thermal ALD growth of Ir on Ir(111) with the (η⁵-C5H5)Ir(CO)2 half-cycle followed by the H2 half-cycle, doses: 10 Pa for 2 s then 100 Pa for 10 s, with 5 s purges by a mean-field microkinetic model on r²SCAN+rVV10//rev-vdW-DF2 (worse than guessing on published processes) (remark: this model missed its lab check; the precursor already loosens a ligand as it lands; the model has no sink for the precursor's carbon, so any that stays limits growth; no sign that the precursor is stable; the window has gaps) -> high-temperature end of the ALD window for a scan from 50 to 400 °C 400 °C
bare Ru(0001), reaction TiCl4 → TiCl3* + Cl* at a full inhibitor layer of acetylacetone (enol) (bound by Hacac → C5H7O2* + ½ H2; 2.5 per nm²), less one molecule per cell,, 1.57 nm² cell by optB88-vdW//r²SCAN+rVV10 (remark: not checked against measurements; other bonds change too) -> ΔE_r for forming the adsorbed products from the non-interacting reactants -1.82 eV
gas-phase reaction InHF2 → InHF + F by ωB97M(2)//PBE0-D3(BJ) (remark: not checked against measurements) -> enthalpy of bond dissociation at 298 K 465.5 kJ mol⁻¹
free-standing Hf0.5Zr0.5O2 slab (parent phase: tetragonal P42/nmc, orientation: (112), cation layers: 8), indexed on a 3.6 × 3.6 × 5.2 Å cell, Hf and Zr in alternate planes, with 5 H2O taken up on each face per 37 Å² cell by PBEsol on r²SCAN+rVV10 geometries (remark: the same calculation in r2SCAN+rVV10 missed its lab check; the film left that phase as it relaxed, and what it became depends on the search; rough, as the bare film leaves this phase) -> reaction energy per H2O taken up by the bare film (negative if exothermic) -1.194 eV
interstitial Cl in amorphous In-Ga oxide (In:Ga = 1:5), mean over 3 sites with 2 Ga around the defect's anion, Fermi level at the conduction band minimum, against ½Cl2 by HSE06 (remark: a learned potential made the glass; not checked against measurements) -> formation energy in charge state -1 -0.66 eV
fragmentation of surface-bound Mo(HF)NF4 into surface-bound MoNF4 and HF on the (001) face of beta-Mo2N terminated by molybdenum and nitrogen by rev-vdW-DF2 -> length of the breaking Mo-F bond in the transition state 3.12 Å, rigid-slab imaginary frequency at the first-order saddle point, given as a positive number 27 cm⁻¹, net Bader charge on the adsorbate in the activated complex -2.22 e, E_ZPE(TS) − E_ZPE(IS) -0.01 eV
monoclinic hafnium oxide in P2_1/c, arsenic dopant on an oxygen site (As_O), on the O site with 3 Hf neighbours at a mean 2.08 Å, net spin 1 μB at charge 0 and 0 μB at charge -1 by r2SCAN (remark: one charge is never the lowest (negative U); such energies were too low in their lab check) -> vertical emission energy for radiative electron capture at charge state 0 0.95 eV, E_opt (vertical), electron photoionization to the conduction band from charge -1 2.71 eV
a-Al2O3 (7.2 OH/nm²), reaction OH* + iPrOH → OiPr* + H2O (iPrOH = isopropanol), 1.11 nm² cell, gas at 10 Pa by transition-state theory on optB88-vdW//r²SCAN+rVV10 (remark: r2SCAN+rVV10 missed its lab check on sticking probabilities; one patch of a glass that a learned potential made; the slab has a lower form) -> Arrhenius activation energy of the surface reaction starting from the adsorbed state at 250 °C 0.86 eV, log10(k/s⁻¹) from the adsorbed state at 250 °C 3.9, common logarithm of the rate coefficient for the reverse process (per second) at 250 °C 8.2, lg of the reactive collision probability at the surface at 250 °C -2.4
isolated Y⁰–Cd⁰ atom pair, lowest electronic state found by scalar-relativistic r²SCAN -> energy of the next electron configuration found above the lowest at 0.3 Å separation 0.09 eV, energy of the next electron configuration found above the lowest at 0.35 Å separation 0.78 eV, energy of the next electron configuration found above the lowest at 0.4 Å separation 0.16 eV, energy of the next electron configuration found above the lowest at 0.45 Å separation 0.06 eV, energy of the next electron configuration found above the lowest at 0.5 Å separation 0.83 eV, energy of the next electron configuration found above the lowest at 0.6 Å separation 0.29 eV
gas-phase dissociative ionization e⁻ + GeH2(NMe2)2 → GeH(NMe2)2 + H⁺ + 2 e⁻ by ωB97M-V//ωB97X-D3(BJ) (remark: not checked against measurements) -> minimum energy thermochemically required for the reaction at 0 K 16.85 eV
CO2 on OH/H-terminated Si(100)-(2×1), one of each per dimer, with the OH groups all on one side of the dimer row, coverage 0.85 per nm², intact by rev-vdW-DF2//r²SCAN+rVV10 (remark: not checked against measurements; at best metastable, as a reacted form is lower in r2SCAN+rVV10) -> adsorbate binding energy E_b (more negative = stronger binding) -0.26 eV
pseudomorphic Mo/Ir(110) by r²SCAN+rVV10 -> misfit strain ε_m, fcc (110) reference at equal volume per atom (tensile positive) -3.2 %
N-covered Cu(100) at a coverage of 3.9 N atoms/nm², starting from the clean surface, 1.01 nm² cell by r²SCAN+rVV10 -> average Bader charge on added N atoms coordinated to 5 Cu -1.23 e, average N–Cu bond length of added N bonded to 5 Cu 1.913 Å
hydroxylated monoclinic ZrO2(-111), with 4.5 bridging OH per nm², reaction O-[C3H9Si]* + HfCl4 → O-HfCl3* + [C3H9Si]Cl at a full inhibitor layer of (dimethylamino)trimethylsilane (bound by SiMe3(NMe2) + H* → SiC3H9* + C2H7N; 3.0 per nm²), less one molecule per cell,, 1.33 nm² cell, gas at 10 Pa by transition-state theory on r²SCAN+rVV10 (remark: not checked against measurements; with estimated vibrations) -> log₁₀ of the Arrhenius prefactor for the surface reaction starting from the adsorbed state, in s⁻¹, at 250 °C 13.1, log10(k/s⁻¹) from the adsorbed state at 250 °C -0.1
gas-phase ion-pair formation e⁻ + B(OEt)3 → B(OEt)2⁺ + OEt⁻ + e⁻ by PBE0-D3(BJ)//ωB97X-D3(BJ) (remark: not checked against measurements) -> minimum energy thermochemically required for the reaction at 0 K 9.80 eV
AlN(10-10), with one OH on each top Al and one H on each top N, after replacing 4.3 OH per nm² by F, reaction OH(surface) + HF(g) → F(surface) + H2O(g), 0.93 nm² cell by rev-vdW-DF2//r²SCAN+rVV10 (remark: not checked against measurements; the starting surface has a lower form) -> ΔE_r averaged over coverage from 0 to this value -0.43 eV, coverage-averaged reaction energy, 2.2 nm⁻² → this coverage -0.43 eV
dissociation of adsorbed SiH2N(C(CH3)(NCH(CH3)2))(CH(CH3)2) into adsorbed iPr-amd and adsorbed SiH2 on Co/Si-terminated CoSi(100), iPr-amd: N,N'-diisopropylacetamidinate by RPBE//rev-vdW-DF2 -> E_a from the adsorbed reactant 0.19 eV
amorphous TiO2 with 4.1 OH per nm², butanethiol adsorbed, 1.46 nm² cell, gas at 10 Pa by transition-state theory on rev-vdW-DF2//r²SCAN+rVV10 (remark: not checked against measurements; one patch of a glass that a learned potential made) -> log₁₀ of the equilibrium fractional surface coverage of the undissociated molecule at 250 °C, reactions excluded -4.9
a-In–Ga–Zn–O with cation ratio In:Ga:Zn = 2:1:1, O atom (bonded to 1 In and 2 Zn at 1.89 to 2.06 Å), defect-free, quenched sample 7 by r2SCAN (remark: such values missed their lab check; a learned potential made the glass) -> NQCC C_Q for ¹⁷O 3.82 MHz, asymmetry parameter of the nuclear quadrupole interaction 0.38
Ruddlesden-Popper Sr4Ti3O10 with 1 Al and 1 Nb substituting for Ti per 2 formula units, lowest arrangement found, stress-free, space group Cmmm by DD-PBE0 on r²SCAN+rVV10 geometries (remark: not checked against measurements) -> calculated E_g 3.65 eV
oxygen adatom on a clean platinum (111) surface, coverage 0.94 per nm² by RPA@PBEsol//r²SCAN+rVV10 -> adsorbate binding energy E_b (more negative = stronger binding) -3.55 eV
Al5W in P6_322, 0.2 at.% excess Al by RPBE + dilute-defect thermodynamics (remark: the same calculation in r2SCAN missed its lab check on diffusion in compounds; a lower path may exist) -> apparent basal-plane diffusion activation energy at 300 °C, W antisite–vacancy complex mechanism, formation plus migration 5.99 eV, effective E_a of diffusion by the divacancy mechanism at 300 °C, basal plane, sum of formation and migration energies 5.46 eV
short-circuited Mo(110)/Pca2_1-Hf0.5Zr0.5O2(001)/Mo(110) heterostructure, 8 cation planes thick, ordered alloy, bcc Mo strained to fit the film, abrupt single-domain model, polarization counted from cubic fluorite, with Ti in place of all the outermost cations at its top interface, polarized toward the top interface by PBEsol with a finer k-mesh on r²SCAN+rVV10 geometries (remark: the same calculation in HSE06 missed its lab check) -> electron Schottky barrier height with polarization pointing away from the interface 1.52 eV, electron Schottky barrier height with polarization pointing toward the interface 1.71 eV, hole Schottky barrier height with polarization pointing away from the interface 2.54 eV, Φ_p (P pointing toward the interface) 2.34 eV
isolated He⁰–Sc⁰ atom pair, lowest electronic state found by scalar-relativistic r²SCAN -> HOMO energy at 2 Å -3.47 eV, HOMO energy at 2.2 Å -3.50 eV, HOMO energy at 2.4 Å -3.53 eV, HOMO energy at 2.6 Å -3.55 eV, HOMO energy at 2.8 Å -3.58 eV, HOMO energy at 3 Å -3.60 eV
amorphous In-Ga-Zn oxide (In:Ga:Zn = 3:2:1), O atom (bonded to 2 In, 1 Ga and 1 Zn at 1.88 to 2.58 Å), defect-free, quenched sample 1 by LAK on r²SCAN geometries (remark: such values missed their lab check; a learned potential made the glass; the sign means little, as η is near 1) -> NQCC C_Q for ¹⁷O -2.49 MHz
Mo(110) with 14.3 Cl atoms per nm² coadsorbed with a pre-existing (2×1) half monolayer of O in three-fold hollow sites, 1.12 nm² cell by r²SCAN+rVV10 (remark: a rebuilt layer, which a real surface needn't reach) -> back bonds broken per computational cell 32
electron-impact polar dissociation of Ga(NH2) gas to NH2⁻ + Ga⁺ by ωB97M-V//ωB97X-D3(BJ) (remark: not checked against measurements) -> minimum energy thermochemically required for the reaction at 0 K 8.91 eV
aqueous Si–O scission in a Si(OH)F2-OSiH3 cluster used to model SiO2 (H2O as the attacking species, H2PO4⁻ as the assisting anion), 3 further explicit waters, etchant at 1 mol/L, associative path by ωB97M-V/C-PCM//B3LYP-D4 (remark: this method missed its lab check; in ωB97M-V/SMD it lies below a neighboring minimum, so is no barrier from that side) -> ΔG(TS3, H transfer) vs. separated reactants at 25 °C 27.8 kJ mol⁻¹
an adatom of In on free-standing monolayer 2H-MoSe2 by r²SCAN+rVV10 (remark: such values missed their lab check) -> trap level E_t − E_v (+/0) 1.17 eV, trap depth E_c − E_t (+/0) 0.40 eV, defect level ε(+1/0) with respect to the vacuum level -4.41 eV
wurtzite indium nitride, In vacancy, charge -3, no free-carrier scattering, 1e20 defects/cm³ by PBEsol (partly with r²SCAN force constants) + T-matrix and Boltzmann transport (remark: the same calculation in r2SCAN missed its lab check on dopants that give free carriers; the defect's scattering is probably a little low; the host's gap nearly or wholly closes in this functional; a lower structure may have been missed; this charge state may not be the stable one) -> 300 K lattice thermal conductivity k_⊥c 30.6 W/mK, phonon thermal conductivity parallel to the c-axis at T = 300 K 33.7 W/mK
amorphous InGaZnO4 (cooled at 270 K/ps), O atom (bonded to 1 In, 2 Ga and 1 Zn; 3.12 Å from the defect) at an O vacancy holding one H (charge -1; as H on metal; the missing O was bonded to 1 In, 1 Ga and 1 Zn; nearest metals Zn at 1.5 Å, Ga at 2.0 Å, In at 2.8 Å, In at 3.2 Å and Ga at 3.3 Å) by HSE06 on r²SCAN geometries (remark: such values missed their lab check; a learned potential made the glass; it may ionize in a larger cell; metals trap two of the electrons, and in HSE06 such forms are almost never as stable as charge +1; the sign means little, as η is near 1) -> NQCC C_Q for ¹⁷O 2.19 MHz
clean W(110), reaction HfCp(NMe2)3 → C11H22HfN3* + H* (by C-H scission; HfCp(NMe2)3 = (cyclopentadienyl)tris(dimethylamido)hafnium) at a full inhibitor layer of methanesulfonic acid (bound by MeSO3H → CH3SO3* + ½ H2; 6.1 per nm²), less one molecule per cell,, 1.48 nm² cell by r²SCAN+rVV10 (remark: the inhibitors move aside, over an unknown barrier) -> reacting C–H bond distance at the saddle point 1.56 Å, reacting H–W bond distance at the saddle point 3.59 Å, reacting C–W bond distance at the saddle point 2.21 Å